We ran r2SCAN ΔSCF on an O atom (neighbours Ga at 1.94 Å (which has 4 O), Zn at 1.98 Å (4 O), Ga at 1.99 Å (6 O); 2.19 Å from the defect) at an O vacancy (charge 0; the missing O was bonded to 3 Ga; nearest metals Ga at 1.6 Å, Ga at 2.5 Å, Zn at 2.6 Å, Ga at 2.6 Å and Ga at 3.3 Å) in a-In–Ga–Zn–O with cation ratio In:Ga:Zn = 1:3:2 (remark: not checked against measurements; a learned potential made the glass) and found that its oxygen 1s core-level binding energy minus its mean value in the film without defects is -0.14 eV.
We ran r2SCAN ΔSCF on r2SCAN+rVV10 geometries on a surface As atom (bonded to 3 In, and to Hf of the adsorbate; 0.4 Å below the adsorbate-free surface's top heavy atom) beside the adsorbed product of the step HfCl4 → HfCl3* + Cl* on clean InAs(110) (coverage 0.64 × 10¹⁴ cm⁻²) (remark: its lab check passed, but had no case like this; its calibration, in a metal, may not carry over; the product may have lower forms) and found that its As 3d5/2 BE (vs. E_vac of the adsorbate-free surface, one-point calibration to experiment) is 45.59 eV.
We ran PBEsol on r2SCAN geometries on Pt on Ta's site in amorphous Ir45Ta55 (mean over sites) (remark: not checked against measurements; a learned potential made the glass; only 2 sites gave a value; sites were chosen for an easy hop of the host's atom) and found that its binding energy of the solute–V_Ta pair at neighbouring sites (positive = bound) is -0.58 eV and its migration energy for exchange with a neighbouring Ta vacancy is 0.29 eV.
We ran HSE06 on r2SCAN geometries on an O atom (bonded to 2 In and 2 Zn; 2.67 Å from the defect) at an O vacancy with one H 2.1 Å away (charge -1; as H on metal; the missing O was bonded to 2 Ga and 1 Zn; the metals nearest to the vacant site are Ga at 1.6 Å, Zn at 1.9 Å, Ga at 1.9 Å, Ga at 2.7 Å and Zn at 3.4 Å) in a-In–Ga–Zn–O with cation ratio In:Ga:Zn = 2:1:1 (remark: such values missed their lab check; a learned potential made the glass; it may ionize in a larger cell; metals trap two of the electrons, and in HSE06 such forms are almost never as stable as charge +1) and found that its electric quadrupole coupling constant C_Q of the O-17 nucleus is -3.68 MHz.
When the conversion of adsorbed CH3CH2OH to adsorbed CH3CH2O plus adsorbed hydrogen on Ru(0001) covered beforehand by 1.3 DMPD per nm² (1.59 nm² cell, dmpd: 2,4-dimethylpentadienyl) is calculated with harmonic transition-state theory on rev-vdW-DF2 (remark: this method missed its lab check on clean surfaces' barriers), the log₁₀ of the forward rate constant kf (s⁻¹) at 200 °C is 8.7, the log₁₀ of the forward rate constant kf (s⁻¹) at 300 °C is 9.4, the log₁₀ of the forward rate constant kf (s⁻¹) at 400 °C is 9.9 and the log10 of the backward rate constant in site⁻¹ s⁻¹ at 300 °C and unit coverages is 3.3.
When a bilayer of GaSe-type Ga2SeTe (Se-Ga-Ga-Te from the bottom) sliding from AbbA BccB to AbbA CaaC stacking (sites lettered from the bottom, anions in capitals) is calculated with r2SCAN+rVV10 (remark: not checked against measurements; the shear stress is rough), the peak interlayer shear stress (out of AbbA BccB stacking) is 291 MPa.
When the recoil ejection of MoF from the surface of initially clean Mo(110) with 1.2 F atoms added per nm² (whole MoF group kicked away from the surface along its normal, ligands shared with neighbours included, 10 Mo-Mo and 2 F-Mo surface bonds, Mo 1.48 Å below the topmost atom, 0.84 nm² slab cell at 0 K, single trajectory, 9.008 eV recoil) is calculated with r2SCAN molecular dynamics, the maximum restoring force on MoF is 3.48 eV/Å, the upward displacement of the MoF at maximum restoring force is 0.72 Å, the polar emission angle of MoF on clearing the surface is 14 deg, the E_trans,∥(MoF) on clearing the surface is 0.03 eV, the internal (rotational + vibrational) kinetic energy of the ejected MoF as it comes clear is 0.37 eV and the instantaneous kinetic energy of the substrate atoms as the MoF breaks clear is 0.28 eV.
We ran HISS on F on O's site next to a vacancy of Ga in beta-Ga2O3 [C2/m] (on the Ga site with 4 O neighbours at a mean 1.84 Å and the O site with 3 Ga neighbours at a mean 1.91 Å, net spin 1 μB at charge -1 and 0 μB at charge -2, in a metastable form at charge -2) (remark: such barriers missed their lab check, and real ones can be far lower) and found that its classical electron trapping barrier from configuration-coordinate potential energy curves, defect charge -1 before capture is 0.21 eV and its Marcus barrier height for electron trapping at the defect with charge -1 is 0.20 eV.
When a C atom (in C4F5; bonded to 2 F and C; C-F 1.32 Å, C-C 1.33 Å) of reacted hexafluorobutadiene (split into C4F5 (on O) and F (on Hf)) on amino-functionalized (001) facet of monoclinic-phase HfO2, carrying 3.8 NH2 bridges and 3.8 OH bridges per nm² (coverage 0.95 × 10¹⁴ cm⁻²) is calculated with PBEsol ΔSCF on r2SCAN+rVV10 geometries (remark: not checked against measurements; the surface is metastable, as it has a lower form; other products may be lower; less sure, as electrons probably drifted into a level that the hole pulls down), the chemical shift ΔEb of the carbon 1s binding energy relative to carbon bonded to 2 fluorine atoms and to carbon in C4F6 vapour is -2.13 eV.
When C-substituted O site in an a-ZrO2 stack with TiN(001) electrodes on both sides and 5.2 more O per square nanometre (site coordinated to 1 Ti and 2 Zr, 1.0 Å from the electrode's surface plane at interface 1, 8.6×10¹³ cm⁻²) is calculated with LAK (remark: one site in one model; the defect moves or rebonds away from this site; includes another atom's leaving its site), the Bader electron transfer from the defect to the electrode is 0.21 and the Bader effective charge of the C atom (negative = electrons gained) is -0.59 e.
When the band of the C-C stretch of CH2 bonded to C and N (mixed with the Si-O stretch of OH bonded to Si; one mode per cell) at the reacting site after the step O-H* + SiMe3(NC4H8) → O-SiMe2(NC4H8)* + CH4 on amorphous SiO2 with 4.1 OH per nm² (1.5 nm² cell) is calculated with r2SCAN+rVV10 (remark: such values missed their lab check in r2SCAN+rVV10; one small patch, and a learned potential made the glass; the product may have lower forms), the harm. freq. is 932 1/cm.
We ran DFT-HSE06 on interstitial H near the a-HfO2/a-SiO2 interface (0.1 Å deep in the amorphous HfO2 measured from interface #1, number of bonds: 1 to O for charge +1 e, 1 to Si for charge -1 e) (remark: one site in one model; includes a wider rearrangement of the stack; not converged with the cell's size; this method missed its lab check) and found that its +1/-1 CTL referenced to the VBM of amorphous HfO2 is 3.54 eV, its trap depth below the conduction band of amorphous HfO2, +1/-1 transition is 2.01 eV, its +1/-1 CTL referenced to the VBM of amorphous SiO2 is 4.38 eV and its trap depth below the conduction band of amorphous SiO2, +1/-1 transition is 3.10 eV.
When Ni_4/1T-PtSe2 (monolayer) (lowest-energy structure found, unreacted with the surface) is calculated with r2SCAN+rVV10 (remark: this method missed its lab check; rests on an intact structure that is metastable against reacting with the surface), the energy released per atom when isolated adatoms aggregate into the cluster (positive if exothermic) is 0.32 eV, the reaction energy for cluster(N) → cluster(N−1) + isolated adatom, all adsorbed is 0.69 eV, the per-atom energy with the bulk metal as zero is 1.82 eV, the cohesive energy per atom of the adsorbed cluster, including its bonding to the surface, vs. free atoms (positive = bound) is 3.03 eV and the fragmentation energy into adsorbed clusters of 2 and 2 atoms is 1.20 eV.
We ran r2SCAN+rVV10//rev-vdW-DF2 on the reaction SiHCl3* → SiCl3* + H* on Si-terminated C54-TiSi2(111) precovered with 10.3 Cl per nm² (1.36 nm² cell) (remark: the same calculation in rev-vdW-DF2 missed its lab check on clean surfaces' barriers; the surface itself rearranges; the layer rearranges into a lower form than its reference; the layer has a lower arrangement that the search missed; the barrier may be too high, as the path starts above the reactants' lowest state; counts from the reactant's rearranged layer; the top may be too high, as its layer is in a higher form than the reactant's; may include a further rebuilding of the surface; a lower path, on which other bonds change too, may exist) and found that its intrinsic activation energy of the surface step, from the adsorbed reactant is 1.95 eV.
We ran r2SCAN + T-matrix on a Mn substitutional in Si (net charge: +1, number of unpaired electrons: 2) (remark: not checked against measurements; leaves out scattering by the defect's spin or reorientation) and found that its lowest frequency of resonant phonon scattering, identified from phase shifts, sharp or broad is 2.8 THz.
We ran r2SCAN+rVV10 on a shorted FeCAP made of (111)-oriented Pca21 HfO2 and Ru(0001) electrodes (6 cation planes thick, hcp Ru strained to fit the film, abrupt single-domain model, polarization counted from cubic fluorite, with 1 O added for each outermost cation at its top interface, polarized toward the top interface, planes counted from the interface that the polarization points away from) (remark: not checked against measurements) and found that its average Bader charge of the cations in cation plane 1 is 2.57 e, its average Bader charge of the cations in cation plane 2 is 2.66 e, its average Bader charge of the cations in cation plane 3 is 2.66 e, its average Bader charge of the cations in cation plane 4 is 2.66 e, its average Bader charge of the cations in cation plane 5 is 2.65 e and its average Bader charge of the cations in cation plane 6 is 2.65 e.
We ran DFT-PBEsol on GeTe [#160] (polar rhombohedral phase, (11-20)[-1101] shear, remaining stresses relaxed) and found that its Cauchy shear stress τ under 1.4% shear deformation is 0.81 GPa, its Cauchy shear stress τ under 2.4% shear deformation is 1.34 GPa, its Cauchy shear stress τ under 3.5% shear deformation is 1.92 GPa, its Cauchy shear stress τ under 3.9% shear deformation is 2.17 GPa, its Cauchy shear stress τ under 4.4% shear deformation is 2.33 GPa and its Cauchy shear stress τ under 5.2% shear deformation is 2.71 GPa.
We ran PBEsol on r2SCAN geometries on the Mn interstitial in Mo3Si [#223] (remark: not checked against measurements) and found that its solution energy of Mn relative to bulk Mn is 5.00 eV.
When a Ga atom (bonded to 4 O; 2.88 Å from the defect) at an O vacancy holding one H (charge +1; as H on metal; the missing O was bonded to 1 Ga and 2 Zn; nearest metals Zn at 2.0 Å, Ga at 2.1 Å, Zn at 2.3 Å, Ga at 2.9 Å and Ga at 3.2 Å) in a-GaZnO (Ga:Zn = 1:1) is calculated with LAK on r2SCAN geometries (remark: such values missed their lab check; a learned potential made the glass), the C_Q(⁷¹Ga) is 22.5 MHz.
We ran rev-vdW-DF2 on the band of the rock of CH3 bonded to Si (the higher in wavenumber of 2 such; 2 modes per cell) at the reacting site after the step N-H* + SiMe2(NMe2)2 → N-SiMe2(NMe2)* + HNMe2 on β-Si3N4(0001) with 6.0 NH2 and 6.0 NH per nm² (1.5 nm² cell) (remark: not checked against measurements; the product may have lower forms) and found that its surface-normal component of the infrared intensity per cell is 6.3 km/mol.
When gaseous Cu(nacnac)(SMe2) (name: (dimethyl sulfide)(N,N'-dimethyl-2,4-pentanediiminato)copper) is calculated with ωB97M-V//ωB97X-D3(BJ) (remark: not checked against measurements), the VIE is 6.22 eV and the adiabatic ionisation energy is 6.07 eV.
When Ta solute at the CSL-matched Mo(110)‖Ti(0001) interface (replacing one Mo atom 3.3 Å from the interface, one solute per 1.05 nm², 15:14 commensurate surface cells, twist angle 0.4°, in-plane strains of 1.4% and -0.6% in Ti) is calculated with DFT-r2SCAN (remark: not checked against measurements; an idealized interface, with no sites tried inside the Ti; the partner has distorted), the segregation energy ΔE_seg from a bulk Mo substitutional site (negative if bound) is 0.12 eV.
When the gas-phase dissociative electron attachment e⁻ + BH(iPr)2 → B(iPr)2⁻ + H is calculated with ωB97M-V//ωB97X-D3(BJ) (remark: not checked against measurements), the thermochemical threshold Eth(0 K) is 4.19 eV.
When the reaction O-H* + TiCl4 → O-TiCl3* + HCl (first ligand exchange) on OH/H2O-terminated GaN(0001) in a 3:1 ratio over all outermost Ga atoms (slab model with a 1.05 nm² lateral cell) is calculated with ωB97M-V//r2SCAN+rVV10 (remark: r2SCAN+rVV10 missed its lab check on barriers; a higher saddle may lie on the way; other bonds change too; the polar slab has an unscreened field; the saddle may be that of another motion), the transition-state energy relative to the adsorbed state is 1.39 eV, the apparent activation energy (TS relative to the separated reactants) is -0.05 eV, the backward barrier, largest climb from a minimum to a saddle is 1.61 eV and the overall reaction barrier, maximum energy rise from any state to a subsequent state, including product desorption is 1.39 eV.
We ran DFT-PBEsol on AlGaSeTe2 in a single α-In2Se3-type layer with bottom-up stacking Te, Al, Se, Ga, Te (a polar AbBaC stacking with its lattice relaxed independently, compared with the polar form whose tetrahedral metal is at the bottom) (remark: not checked against measurements; the gap closes away from the polar form, so it's sensitive to the k-mesh; the polar form is unstable) and found that its E − E_polar is 12.66 meV per 5-atom cell.
When F on O's site in amorphous In-Ga oxide (In:Ga = 1:2) (at an O site originally bonded to Ga at 1.83 Å, In at 2.06 Å, In at 2.15 Å) is calculated with HISS (remark: a learned potential made the glass; not checked against measurements; one site in one model; one of its charges may have a lower form; it settled at another place or with other bonds; includes a lasting rearrangement of the glass), the E_CBM - E(+/-) is 0.24 eV.
We ran RPBE ΔSCF on r2SCAN+rVV10 geometries on an N atom (bonded to 2 C and Ta, and to Ta of the surface; N-C 1.47 Å, N-Ta 2.27 Å, N-surface Ta 2.33 Å) of intact adsorbed Ta(NMe2)5 on distorted, bare (100) slab of cubic TaN (coverage 0.65 × 10¹⁴ cm⁻²) (remark: its lab check passed, but had no case like this; the thin slab distorts; the surface is metastable, as it has a lower form; partly dissociated, with a bond stretched by over 18%; the slab is probably too thin, so it may be 0.4 eV off) and found that its N 1s core-level binding energy relative to EF (calibrated against one experimental peak) is 399.22 eV and its N 1s CLS relative to the substrate component is 0.77 eV.
When Fe on Si's site in zinc-blende SiGe [F-43m] (an ordered alloy, charge 0, spin 2, about C3v symmetry, nucleus: Si with 4 Ge at 2.38 to 2.41 Å, 3.96 Å from the atom with the most spin, mean of 6 alike) is calculated with DD-PBE0 on HSE06 geometries, the N↑ − N↓ in the atom's Voronoi cell is 0.031 electrons.
When the band of the bend of OH bonded to Ga and In (the highest in wavenumber of 3 such; one mode per cell) at the reacting site before the step O-H* + O-AlMe2* → (O)2AlMe* + CH4 (earlier: AlMe3 monomer binds at O-H and loses Me as CH4) on amorphous InGaZnO4 slab bearing 6.9 OH per square nanometer of surface (computational cell 1.2 nm² in area) is calculated with rev-vdW-DF2 (remark: not checked against measurements; one small patch, and a learned potential made the glass), the surface-normal component of the infrared intensity per cell is 3.1 km/mol.
We ran PBEsol with a finer k-mesh on r2SCAN+rVV10 geometries on a WSi2(110)/Pca2_1-ZrO2(001)/WSi2(110) heterostructure under short-circuit boundary conditions (8 cation planes thick, tetragonal WSi2 strained to fit the film, abrupt single-domain model, polarization counted from cubic fluorite) (remark: the same calculation in HSE06 missed its lab check; the electrode is strained by up to 7.2%) and found that its Φn (P pointing away from the interface) is 1.01 eV, its electron Schottky barrier height with polarization pointing toward the interface is 1.97 eV and its hole Schottky barrier height with polarization pointing toward the interface is 1.89 eV.
We ran ωB97M-V/SMD//B3LYP-D4 on the first transition state in the aqueous cleavage of the Hf-O bond of Hf(OSiH3)2(OH)-OSiH3 (a cluster model of a silicate of Hf) by H3PO4 (3 further explicit waters, etchant at 1 mol/L, a path on which the metal first binds the new group; at this point: Hf-O forms) and found that its Wiberg bond order (WBO) of the hafnium–oxygen bond to the leaving group is 0.84, its IAO partial charge of the central Hf is 1.74 e, its net atomic charge of the leaving O from IAO population analysis is -0.91 e and its Wiberg bond order (WBO) of the forming hafnium–oxygen bond is 0.11.
We ran LAK on r2SCAN geometries on an O atom (bonded to 2 In and 2 Zn at 2.03 to 2.32 Å) in a-In–Ga–Zn–O with cation ratio In:Ga:Zn = 5:1:3 (quenched, defect-free, sample ID 6) (remark: such values missed their lab check; a learned potential made the glass; the sign means little, as η is near 1) and found that its electric quadrupole coupling constant C_Q of the O-17 nucleus is -2.15 MHz.